Intact adsorbed SiMe3(OEt) on dehydrated a-SiO₂ (strained, exposed Si sites, 1.4 free OH nm⁻²) (coverage 0.69 per nm²) was studied in r2SCAN on r2SCAN+rVV10 geometries (remark: one small patch, and a learned potential made the glass; the surface is metastable, as it has a lower form), where its vacuum level (VL) shift due to the adsorbate, referenced to the adsorbate-free surface equals -1.18 eV.